First-principles data

* monoclinic Fe₃NbO₆ (iron niobium oxide) in Cc, no. 9: DFT-HSE06 calculated bandgap energy 0.9 eV
* triclinic W₂₆S₅₃ (tungsten sulfide) in P1, no. 1: r2SCAN+D4 bulk modulus K 48 GPa